DFT results

r2SCAN meta-GGA predicts that Zr3VPd12 (P4/mmm) (remark: metallic, and in good metals electrons carry most of the heat) has a bulk over shear modulus of 2.09, a longitudinal sound speed of 5.32 km/s, a transverse sound speed of 2.88 km/s, a mean sound speed of 3.21 km/s, a Debye temperature of 382 K and a minimum lattice thermal conductivity of 0.98 W/(m K).

r2SCAN meta-GGA gives Ba₂IrO₁₂Rh₃ (R3m) a mean Bader basin volume (Ba) of 27.4 Å³, a mean Bader basin volume (Rh) of 10.4 Å³, a mean Bader basin volume (Ir) of 10.5 Å³ and a mean Bader basin volume (O) of 12.8 Å³.

r2SCAN meta-GGA predicts that Ag₂FeS₄Sn (I4̄2m) has a field gradient Vzz (Ag) of -4.74 ×10²¹ V/m², a field gradient's asymmetry (Ag) of 0.00, a field gradient Vzz (Fe) of -12.4 ×10²¹ V/m², a field gradient's asymmetry (Fe) of 0.03, a field gradient Vzz (Sn) of 2.98 ×10²¹ V/m² and a field gradient's asymmetry (Sn) of 0.04.

r2SCAN meta-GGA gives Sr2LuSbO6 (R-3) a quadrupole coupling size (Lu) of 457 MHz, a highest NQR line (Lu) of 97.9 MHz, a field gradient Vzz (Sb) of 0.51 ×10²¹ V/m², a field gradient's asymmetry (Sb) of 0.00, a quadrupole coupling size (Sb) of 6.70 MHz and a highest NQR line (Sb) of 2.01 MHz.

r2SCAN meta-GGA predicts that Ga₂Pt₉Rh (P4/mmm) has a states at Fermi level with spin-orbit coupling of 0.86 per eV per atom.

r2SCAN meta-GGA gives Sc2NiP2 (P63/mmc) a colour CIELAB (L*) of 71, a colour CIELAB (a*) of -2, a colour CIELAB (b*) of 5 and a colour CIELAB (C*) of 6.

r2SCAN meta-GGA gives Al₆Mn₆Zr (Imm2) a log moment slope with log volume of 1.15 and a hydrostatic bulk modulus of 98.4 GPa.

r²SCAN shifted to the HSE06 gap gives BaNb3O7N (Cm) a computed onset above band gap of 0.00 eV, an onset of direct absorption at 10 per μm of 3.66 eV, a direct absorption at 589 nm of 0.00 per μm and an efficiency of an ideal solar cell 0.5 μm thick by direct absorption of 11.8 %.